Simulation summary

Within HSE06, a Ni-on-Sn substitution (NiSn) in rutile stannic oxide (charge-neutral) is found to have an on-site spring constant k_min of nickel in the most compliant direction of 23.2 eV/Å², an on-site force constant of Ni along the intermediate principal axis of 26.7 eV/Å² and an on-site force constant of Ni along the stiffest direction of 32.0 eV/Å².
Interstitial Ni in C (Fd-3m) (neutral) was studied in r²SCAN, where its on-site spring constant k_min of nickel in the most compliant direction equals 8.1 eV/Å², its on-site force constant of Ni along the intermediate principal axis equals 53.4 eV/Å² and its on-site force constant of Ni along the stiffest direction equals 53.4 eV/Å².
Ni at an interstitial site (Ni_i) in cubic aluminium arsenide (charge-neutral) was studied in HSE06 (remark: rough, as an atom is too loosely held to be harmonic), where its on-site spring constant k_min of nickel in the most compliant direction equals 1.4 eV/Å², its on-site force constant of Ni along the intermediate principal axis equals 5.6 eV/Å² and its on-site force constant of Ni along the stiffest direction equals 5.6 eV/Å².
Ni at an interstitial site (Ni_i) in alpha-aluminium oxide (R-3c) (q = +2, 2 unpaired spins) was studied in HSE06, where its on-site spring constant k_min of nickel in the most compliant direction equals 23.2 eV/Å², its on-site force constant of Ni along the intermediate principal axis equals 23.2 eV/Å² and its on-site force constant of Ni along the stiffest direction equals 32.5 eV/Å².
Within HSE06, interstitial Ni in zinc-blende GeSi (F-43m) (ordered model, neutral) (remark: rough, as an atom is too loosely held to be harmonic) is found to have an on-site spring constant k_min of nickel in the most compliant direction of 1.1 eV/Å², an on-site force constant of Ni along the intermediate principal axis of 6.6 eV/Å² and an on-site force constant of Ni along the stiffest direction of 6.6 eV/Å².
Interstitial Ni in AlSb (F-43m) (neutral) was studied in PBEsol, where its on-site spring constant k_min of nickel in the most compliant direction equals 1.1 eV/Å², its on-site force constant of Ni along the intermediate principal axis equals 4.2 eV/Å² and its on-site force constant of Ni along the stiffest direction equals 4.2 eV/Å².
Ni at an interstitial site (Ni_i) in zinc-blende indium(III) phosphide (F-43m) (charge-neutral) was studied in HSE06 (remark: rough, as an atom is too loosely held to be harmonic), where its on-site spring constant k_min of nickel in the most compliant direction equals 1.7 eV/Å², its on-site force constant of Ni along the intermediate principal axis equals 1.7 eV/Å² and its on-site force constant of Ni along the stiffest direction equals 2.2 eV/Å².
Ni at an interstitial site (Ni_i) in 3C-carborundum (F-43m) (charge-neutral) was studied in r²SCAN, where its Ni self-force constant (same in all directions) equals 13.9 eV/Å².
Within r²SCAN, a Ni-on-Ga substitution (NiGa) in zinc-blende gallium(III) arsenide (F-43m) (q = -1, 2 unpaired spins) is found to have an on-site spring constant k_min of nickel in the most compliant direction of 7.5 eV/Å², an on-site force constant of Ni along the intermediate principal axis of 7.5 eV/Å² and an on-site force constant of Ni along the stiffest direction of 9.9 eV/Å².
A Ni-on-B substitution (NiB) in cubic boron monoarsenide (q = -1, 2 unpaired spins) was studied in r²SCAN, where its on-site spring constant k_min of nickel in the most compliant direction equals 13.7 eV/Å², its on-site force constant of Ni along the intermediate principal axis equals 13.7 eV/Å² and its on-site force constant of Ni along the stiffest direction equals 20.0 eV/Å².
Ni at an interstitial site (Ni_i) in c-boron nitride (charge-neutral) was studied in HSE06, where its on-site spring constant k_min of nickel in the most compliant direction equals 15.3 eV/Å², its on-site force constant of Ni along the intermediate principal axis equals 32.8 eV/Å² and its on-site force constant of Ni along the stiffest direction equals 59.7 eV/Å².
Ni at an interstitial site (Ni_i) in 2H-aluminium nitride (charge-neutral) was studied in HSE06, where its on-site spring constant k_min of nickel in the most compliant direction equals 10.7 eV/Å², its on-site force constant of Ni along the intermediate principal axis equals 15.8 eV/Å² and its on-site force constant of Ni along the stiffest direction equals 15.8 eV/Å².